DFT results

Formula & Symmetry & Method & Wavelength (dip in reflectance) [nm] & Reflectance (dip in reflectance) [%] \\
\hline
Ir2MoGa & #123 & DFT-r2SCAN & 390 & 52 \\
CaAl6 & #125 & DFT-r2SCAN & 710 & 62 \\
SrNiIn & #62 & DFT-r2SCAN & 410 & 44 \\
CaPd2As2 & #123 & DFT-r2SCAN & 460 & 31 \\
LaPtAu & Imm2 & DFT-r2SCAN & 620 & 40 \\
La6IrS5 & C2/m & r2SCAN+rVV10 & 560 & 14 \\
SrSbAs & #6 & r2SCAN+rVV10 & 540 & 39 \\
Y2Pd3Al5 & #72 & DFT-r2SCAN & 460 & 42 \\
Ba2Au4ZnSi3 & #115 & DFT-r2SCAN & 720 & 53 \\
PtAsS & #29 & DFT-r2SCAN & 670 & 31 \\
LaAu2Bi & #194 & r2SCAN+rVV10 & 520 & 46 \\
LaPtAl4Ge2 & #166 & DFT-r2SCAN & 400 & 41 \\
Cu3In & #139 & DFT-r2SCAN & 540 & 53 \\
TaMn3Rh4 & #123 & DFT-r2SCAN & 480 & 49 \\
ZrMoN2 & #62 & DFT-r2SCAN & 440 & 43 \\
Y2AgZn7 & #115 & DFT-r2SCAN & 390 & 38 \\
Sc4AuSbO & #63 & DFT-r2SCAN & 460 & 33 \\
AgZn2Al & #47 & DFT-r2SCAN & 440 & 71 \\
Mg2Ag3 & #12 & DFT-r2SCAN & 580 & 61 \\
BaCo2Ga6Al3 & #191 & DFT-r2SCAN & 400 & 55 \\
Sr3AgAl3Ge2 & #189 & DFT-r2SCAN & 410 & 52 \\
cubic PbMn7O12 & - & r2SCAN+U & 470 & 14 \\
La2Pt5Ga3 & #72 & DFT-r2SCAN & 520 & 43 \\
NaSr3Mg8 & #160 & DFT-r2SCAN & 420 & 60 \\
Ti6Ni7Al16 & #225 & DFT-r2SCAN & 400 & 42 \\
ZrPd4Zn2Ga & #123 & DFT-r2SCAN & 630 & 41 \\
Ag3Zn2In & #59 & DFT-r2SCAN & 740 & 69 \\
RbZr2Se6 & #71 & r2SCAN+rVV10 & 440 & 26 \\
Ti3NbFe4 & #123 & DFT-r2SCAN & 460 & 48 \\
Zr2Ni4GaAl & P-3m1 & DFT-r2SCAN & 660 & 41 \\
ThPtSi & I41md & DFT-r2SCAN & 410 & 40 \\
Sc2Mg2AgAu2Zn & #115 & DFT-r2SCAN & 450 & 36 \\